DFT results

compound & space group & theory & lowest q = 0 optical phonon frequency ν$_{opt}$ (minus sign if imaginary) [cm-1] \\
\hline
Sr$_{4}$Sb$_{2}$O & I4mm, tetragonal & PBEsol & 67.72 \\